DFT results

RaIr2O6 in P-31m was studied in r²SCAN, where its atomic volume equals 15.7 Å^3/atom.

Within r²SCAN, Sc<sub>2</sub>Pd<sub>2</sub>In in P4<sub>2</sub>/mnm is found to have a magnetic moment per atom of 0.00 μB/atom.

Within r²SCAN, PaPt5 in P-3m1 (no spin) is found to have a D<sub>calc</sub> of 19.55 g cm⁻³, an energy of cohesion of 6.50 eV/atom and a Fermi-level density of states of 0.498 per eV per atom.

Within r2SCAN+rVV10, LaMnSbO in P4/nmm is found to have a G-modulus of 39 GPa and an E-modulus of 98 GPa.